First-principles data

r2SCAN meta-GGA gives an O atom (bonded to 2 In and 1 Ga; 3.57 Å from the defect) at interstitial H (charge -1; as H on metal; nearest metals Zn at 1.6 Å, Ga at 1.8 Å, Ga at 2.7 Å, In at 3.1 Å and Ga at 3.3 Å) in InGaZnO₄ in the amorphous state (remark: not checked against measurements; a learned potential made the glass; usually not the lowest form at this charge; without the cell's charged background, about 0.2 eV higher per unit of positive charge; with the core hole its sign may differ) an initial-state ΔBE(O 1s) vs. the O mean in the defect-free film of 0.34 eV and an O 1s binding energy shift in the initial-state approximation, relative to the same atom without the defect of -0.09 eV.
r2SCAN meta-GGA predicts that an O atom (bonded to 1 In, 1 Ga and 1 Zn; 3.20 Å from the defect) at interstitial H (charge -1; as a hydroxyl; nearest metals Ga at 2.4 Å, Ga at 2.5 Å, Zn at 2.6 Å, Zn at 2.7 Å and In at 2.8 Å) in amorphous indium gallium zinc oxide with an atomic ratio of In:Ga:Zn = 1:3:2 (remark: not checked against measurements; a learned potential made the glass; metals trap two of the electrons, and in HSE06 such forms are almost never as stable as charge +1; without the cell's charged background, about 0.2 eV higher per unit of positive charge; with the core hole its sign may differ) has an initial-state ΔBE(O 1s) vs. the O mean in the defect-free film of -0.47 eV and an O 1s binding energy shift in the initial-state approximation, relative to the same atom without the defect of 0.14 eV.
r2SCAN meta-GGA gives an O atom (bonded to 2 In and 1 Ga; 2.50 Å from the defect) at an O vacancy holding one H (charge -1; as H on metal; the missing O was bonded to 3 In and 1 Ga; nearest metals In at 1.6 Å, In at 1.7 Å, In at 2.5 Å, In at 3.3 Å and In at 3.4 Å) in amorphous indium gallium zinc oxide with an atomic ratio of In:Ga:Zn = 4:1:1 (remark: not checked against measurements; a learned potential made the glass; it may ionize in a larger cell; metals trap two of the electrons, and in HSE06 such forms are almost never as stable as charge +1; without the cell's charged background, about 0.2 eV higher per unit of positive charge; with the core hole its sign may differ) an initial-state ΔBE(O 1s) vs. the O mean in the defect-free film of -0.29 eV and an O 1s binding energy shift in the initial-state approximation, relative to the same atom without the defect of -0.18 eV.
r2SCAN meta-GGA gives an O atom (bonded to 3 Ga; 1.74 Å from the defect) at an O vacancy holding two H (charge +2; as one H on metal and a hydroxyl; the missing O was bonded to 3 Ga; nearest metals Ga at 1.8 Å, Ga at 1.9 Å, Ga at 2.4 Å, Ga at 3.1 Å and Ga at 3.5 Å) in Ga₂O₃ in the amorphous state (remark: not checked against measurements; a learned potential made the glass; without the cell's charged background, about 0.2 eV higher per unit of positive charge; with the core hole its sign may differ) an initial-state ΔBE(O 1s) vs. the O mean in the defect-free film of 0.93 eV and an O 1s binding energy shift in the initial-state approximation, relative to the same atom without the defect of 0.50 eV.
r2SCAN meta-GGA predicts that an O atom (bonded to 1 In, 1 Ga and 2 Zn; to 3 In and 1 Ga without the defect; 3.79 Å from the defect) at an O vacancy holding one H (charge -1; as H on metal; the missing O was bonded to 3 In and 1 Zn; nearest metals In at 2.0 Å, In at 2.1 Å, Zn at 2.3 Å, In at 2.5 Å and Zn at 3.3 Å) in amorphous In-Ga-Zn oxide (In:Ga:Zn = 2:1:1) (remark: not checked against measurements; a learned potential made the glass; it may ionize in a larger cell; metals trap two of the electrons, and in HSE06 such forms are almost never as stable as charge +1; includes a lasting rearrangement of the glass; without the cell's charged background, about 0.2 eV higher per unit of positive charge; with the core hole its sign may differ) has an initial-state ΔBE(O 1s) vs. the O mean in the defect-free film of -0.62 eV and an O 1s binding energy shift in the initial-state approximation, relative to the same atom without the defect of -0.42 eV.
r2SCAN meta-GGA gives an O atom (bonded to 2 In and 1 Ga; 2.90 Å from the defect) at interstitial H (charge -1; as a hydroxyl; nearest metals In at 2.6 Å, Ga at 2.7 Å, In at 2.8 Å, In at 2.9 Å and In at 2.9 Å) in amorphous indium gallium zinc oxide with an atomic ratio of In:Ga:Zn = 2:2:1 (remark: not checked against measurements; a learned potential made the glass; the structure isn't a minimum in HSE06; metals trap two of the electrons, and in HSE06 such forms are almost never as stable as charge +1; includes a lasting rearrangement of the glass; without the cell's charged background, about 0.2 eV higher per unit of positive charge; with the core hole its sign may differ) an initial-state ΔBE(O 1s) vs. the O mean in the defect-free film of -0.08 eV and an O 1s binding energy shift in the initial-state approximation, relative to the same atom without the defect of -0.08 eV.
r2SCAN meta-GGA predicts that an O atom (bonded to 3 Ga; 3.76 Å from the defect) at an O vacancy (charge +2; the missing O was bonded to 4 Ga; nearest metals Ga at 1.9 Å, Ga at 2.1 Å, Ga at 2.2 Å, Ga at 2.4 Å and Ga at 3.6 Å) in a-GaZnO (Ga:Zn = 5:1) (remark: not checked against measurements; a learned potential made the glass; without the cell's charged background, about 0.2 eV higher per unit of positive charge; with the core hole its sign may differ) has an initial-state ΔBE(O 1s) vs. the O mean in the defect-free film of -0.72 eV and an O 1s binding energy shift in the initial-state approximation, relative to the same atom without the defect of -0.46 eV.
r2SCAN meta-GGA gives an O atom (bonded to 1 In, 1 Ga and 2 Zn; 3.71 Å from the defect) at interstitial H (charge -1; as H on metal; nearest metals Zn at 1.7 Å, Zn at 1.7 Å, Zn at 2.7 Å, In at 2.9 Å and Zn at 3.0 Å) in amorphous indium gallium zinc oxide with an atomic ratio of In:Ga:Zn = 1:1:2 (remark: not checked against measurements; a learned potential made the glass; usually not the lowest form at this charge; without the cell's charged background, about 0.2 eV higher per unit of positive charge; with the core hole its sign may differ) an initial-state ΔBE(O 1s) vs. the O mean in the defect-free film of 0.09 eV and an O 1s binding energy shift in the initial-state approximation, relative to the same atom without the defect of 0.07 eV.